crystal; symmetry; case; method; remark; result
cubic ZnSe; -; Au(Zn), net spin 2 μB at charge +1 and 1 μB at charge 0; DFT-HSE06; such values missed their lab check; "effective phonon energy ħΩ in charge state +1, along the +1/0 configuration coordinate 7 meV; energy released on relaxing charge state 0 from the equilibrium geometry of charge state +1 to its own 0.18 eV; dimensionless Huang–Rhys coupling constant S for the defect relaxing in charge state 0 from its charge +1 geometry 19; effective phonon energy ħΩ in charge state 0, along the +1/0 configuration coordinate 7 meV; PL band width W(0 K) for electron capture by the +1 state 0.12 eV"
tetragonal (P42/nmc) phase of HfO2 with cation-site Y on 6.25% of cation sites and anion-site H on 3.12% of anion sites; -; stress-free, one quasi-random Hf30Y2O62H2 cell; r2SCAN+rVV10; this method missed its lab check; total energy relative to the ferroelectric orthorhombic phase (Pca21) 64.4 meV per formula unit
monoclinic ZrO2; P21/c; Al(Zr)-La(Zr) pair, charge -1, spin 1/2, about C1 symmetry, nucleus: Zr with 7 O at 2.03 to 2.36 Å, 2.15 Å from the atom with the most spin; DFT-HSE06; "this charge is never the stable one; the isotropic part lacks core polarization"; ⁹¹Zr anisotropic hyperfine coupling constant b (A∥ = a + 2b) -0.65 MHz
2H-MoS2; P63/mmc; Se(S)-H(i) pair, 2H polytype, at the measured lattice, charge +1, C3v symmetry; DFT-r2SCAN; -; "hydrogen–sulfur bond distance in the defect center 1.364 Å; net integrated spin magnetization 0 Bohr magnetons"
rock-salt MgO; -; Vac(Mg), net spin 4 μB at charge +2 and 3 μB at charge +1; DFT-r2SCAN; "the spin is unsure; one charge would lose its carrier to a band; depends on the cell's size; such values missed their lab check"; PL band width W(0 K) for electron capture by the +2 state 0.46 eV
4H-SiC; -; Al(Si)-Al(Si) pair, 4H polytype, charge 0, spin 1, on the quasi-cubic site of Si and the quasi-cubic site of Si, about Cs symmetry, nucleus: Si with 4 C at 1.84 to 1.89 Å, 1.84 Å from the atom with the most spin; r2SCAN on HSE06 geometries; "the ground state is unsure; probably depends on the cell's size"; N↑ − N↓ in the atom's Voronoi cell 0.005 electrons
bimolecular gas-phase exchange HfF4 + BCl3 → HfClF3 + BCl2F; -; -; transition-state theory with Eckart tunneling on PBE0-D3(BJ)//ωB97X-D3(BJ); "not checked against measurements; overstated, as the saddle lies below the reactants"; "log10 rate constant (cm3 molecule-1 s-1, 100 °C, high-P limit) -12.9; log10 rate constant (cm3 molecule-1 s-1, 200 °C, high-P limit) -13.0; log10 rate constant (cm3 molecule-1 s-1, 300 °C, high-P limit) -13.1; log10 rate constant (cm3 molecule-1 s-1, 400 °C, high-P limit) -13.1"
amorphous MgAl2O4; -; one Kr atom, at one cell's lowest site, centred 0.26 Å from the nearest atom of the undisturbed glass, closest contact Kr to Mg 2.60 Å, at rest; r2SCAN+rVV10; "a learned potential made the glass; bonds of the glass change"; "Bader charge on Kr -0.06 e; displacement of the most displaced atom of the amorphous host 2.63 Å; glass-network distortion energy ΔE_dist 1.46 eV; ΔE_strain remaining in the host after gas removal 1.00 eV"